Computed values

r2SCAN gives cation-codoped polar orthorhombic HfO₂ containing Sc (3.12% of cation sites) and P (3.12% of cation sites) (stress-free, single Hf₃₀ScPO₆₄ special quasirandom structure, collective polarization reversal through the Pbcm intermediate with oxygen crossing the cation planes) (remark: not checked against measurements) a switching barrier of 181.7 meV per formula unit, an energy of the reversed state relative to the start, with the dopants left in place of 0.6 meV per formula unit and a spontaneous polarization (half the charge switched along c) of 75.7 μC/cm².
PBEsol predicts that ZnO (wurtzite), Cd content 8.33% of cation sites (biaxially strained (+3%) (0001) film, single Zn₄₄Cd₄O₄₈ SQS, coherent polarization reversal through the layered hexagonal phase) (remark: not checked against measurements) has a switching barrier of 114.7 meV per formula unit, an energy of the reversed state relative to the start, with the dopants left in place of 0.0 meV per formula unit and a spontaneous polarization (half the charge switched along c) of 70.9 μC/cm².
r2SCAN+rVV10 gives Nd-substituted polar orthorhombic ZrO₂ with Nd on 6.25% of cation sites and 1.56% of the O sites vacant to compensate it (film orientation (111), biaxial strain -2%, one Zr₃₀Nd₂O₆₃ SQS, switching path: uniform, polar ↔ spacer layer swap) (remark: not checked against measurements) a switching barrier of 37.1 meV per formula unit, an energy of the reversed state relative to the start, with the dopants left in place of 26.3 meV per formula unit, a spontaneous polarization (half the charge switched along c) of 50.4 μC/cm² and a spontaneous polarization (normal to the film) of 30.1 μC/cm².
LDA gives polar orthorhombic (Pca21) Hf0.5Zr0.5O2 with La on 6.25% of the cation sites and P on 6.25% of the cation sites (stress-free, one quasi-random Hf14Zr14La2P2O64 cell, uniform polarization reversal with the polar and spacer layers swapping roles) (remark: not checked against measurements; the polar phase is strongly distorted; a more distorted form of the stress-free polar phase is lower) a switching barrier of 27.0 meV per formula unit, an energy of the reversed state relative to the start, with the dopants left in place of 18.2 meV per formula unit and a spontaneous polarization (half the charge switched along c) of 44.5 μC/cm².
LDA predicts that wurtzite ZnS with Mg on 33.3% of the cation sites (stress-free, one quasi-random Zn32Mg16S48 cell, uniform polarization reversal through the layered hexagonal structure) (remark: not checked against measurements) has a switching barrier of 247.6 meV per formula unit and an energy of the reversed state relative to the start, with the dopants left in place of 0.2 meV per formula unit.
PBEsol gives Y/F co-substituted polar orthorhombic Hf₀.₅Zr₀.₅O₂, Y at 3.12% of the cation sublattice and F at 1.56% of the anion sublattice (zero stress, one Zr₁₆Hf₁₅YO₆₃F SQS supercell, coherent switching path through the t-phase) (remark: not checked against measurements) a switching barrier of 57.3 meV per formula unit, an energy of the reversed state relative to the start, with the dopants left in place of 4.0 meV per formula unit and a spontaneous polarization (half the charge switched along c) of 52.6 μC/cm².
r2SCAN predicts that cation-codoped polar orthorhombic Hf₀.₅Zr₀.₅O₂ containing Ge (3.12% of cation sites) and Ce (3.12% of cation sites) (unstressed, a single quasi-random Hf₁₅Zr₁₅GeCeO₆₄ supercell, uniform P reversal in which polar and spacer layers trade places) (remark: not checked against measurements; another path to the same state is lower) has a switching barrier of 51.6 meV per formula unit.
HSE06 on r2SCAN+rVV10 geometries predicts that wurtzite-structure Al₀.₆₇Sc₀.₃₃N containing 4.17 at.% zinc and 4.17 at.% silicon relative to total cations (σ = 0, Al₂₈Sc₁₆Si₂Zn₂N₄₈ SQS (one configuration), lowest path found for P reversal of 48 f.u., no constraint on the path) (remark: not checked against measurements) has a switching barrier of 64.8 meV per formula unit.